Simulation summary

ytterbium lutetium tantalum oxide (Yb2LuTaO6) (P21/c)
functional: r2SCAN
shear modulus: 81 GPa
Young's modulus: 210 GPa

La4Bi2O (I4/mmm)
functional: r2SCAN+rVV10
shear modulus: 30 GPa
Young's modulus: 78 GPa

CFeO6TeTl (P1)
functional: r2SCAN+U+rVV10
shear modulus: 14 GPa
Young's modulus: 37 GPa

terbium zirconium nitride (Tb4Zr2N5) (C2/m)
functional: r2SCAN
shear modulus: 114 GPa
Young's modulus: 279 GPa

RbSiTe2 (Fmm2)
functional: r2SCAN
shear modulus: 6 GPa
Young's modulus: 14 GPa

nickel titanium oxide (NiTi11O24) (Pmma)
functional: r2SCAN+U
shear modulus: 117 GPa
Young's modulus: 301 GPa

holmium zirconium osmium silicide (Ho2ZrOs2Si3) (Cmcm)
functional: r2SCAN
shear modulus: 78 GPa
Young's modulus: 197 GPa

O8Pr7Te2 (I4mm)
functional: r2SCAN+D4
shear modulus: 23 GPa
Young's modulus: 60 GPa

ordered Hg1.5Cd0.5InO5B (Pbam)
functional: r2SCAN
shear modulus: 35 GPa
Young's modulus: 95 GPa

HfSnO3 (R-3)
functional: r2SCAN
shear modulus: 21 GPa
Young's modulus: 50 GPa

La2Au3Al intermetallic (Pmm2)
functional: r2SCAN
shear modulus: 25 GPa
Young's modulus: 67 GPa

Rb4Nb9O16 (Cm)
functional: r2SCAN
shear modulus: 64 GPa
Young's modulus: 163 GPa

Ge6Hf4SbTe (Amm2)
functional: r2SCAN+rVV10
shear modulus: 72 GPa
Young's modulus: 179 GPa

cobalt rhodium germanide (Co5Rh16Ge7) (P4/mmm)
functional: r2SCAN
shear modulus: 80 GPa
Young's modulus: 212 GPa

CaSnS2 (R-3m)
functional: r2SCAN+rVV10
shear modulus: 35 GPa
Young's modulus: 89 GPa

eta-AuSn4 (Ccce)
functional: r2SCAN
shear modulus: 14 GPa
Young's modulus: 40 GPa
experiment: AuSn4 (phase not stated): Young's modulus = 71.1 GPa (polycrystal, resonance)

lithium vanadium oxide (LiV6O7) (R-3)
functional: r2SCAN
shear modulus: 97 GPa
Young's modulus: 247 GPa

Dion–Jacobson layered perovskite Ba2CsNb3O10
functional: r2SCAN
shear modulus: 51 GPa
Young's modulus: 129 GPa

AgMnO6Te (C2)
functional: r2SCAN+U
shear modulus: 49 GPa
Young's modulus: 130 GPa

Ca2O7Sb2 (Fd-3m)
functional: r2SCAN+U
shear modulus: 105 GPa
Young's modulus: 259 GPa

Cu2SiSe3 (Imm2)
functional: r2SCAN+rVV10
shear modulus: 30 GPa
Young's modulus: 80 GPa

Ni4(NO2)(NO3)7 (P1)
functional: r2SCAN+U+rVV10
shear modulus: 28 GPa
Young's modulus: 70 GPa

CrNa6O8 (P31m)
functional: r2SCAN
shear modulus: 27 GPa
Young's modulus: 68 GPa

Ca2Ni3 intermetallic (R-3m)
functional: r2SCAN
shear modulus: 21 GPa
Young's modulus: 54 GPa